Calculated properties

DFT (r2SCAN) gives CaMgAuIn (Amm2) an elastic constant C44 of 28.4 GPa, an elastic constant C55 of 23.4 GPa and an elastic constant C66 of 47.5 GPa. r2SCAN+rVV10 predicts that TiTe5 (Cm) has an elastic constant C11 of 49.1 GPa, an elastic constant C12 of 19.8 GPa, an elastic constant C13 of 6.9 GPa, an elastic constant C22 of 88.0 GPa, an elastic constant C23 of 9.8 GPa and an elastic constant C33 of 31.0 GPa. r2SCAN+rVV10 gives C14H12O5 (P-1) an elastic constant C45 of 4.5 GPa, an elastic constant C46 of 2.2 GPa and an elastic constant C56 of 0.2 GPa. DFT (r2SCAN) predicts that Ba2AgZn4Al3 (P-4m2) has an elastic constant C11 of 97.1 GPa, an elastic constant C12 of 16.8 GPa, an elastic constant C13 of 41.2 GPa, an elastic constant C33 of 72.6 GPa, an elastic constant C44 of 29.1 GPa and an elastic constant C66 of 17.7 GPa.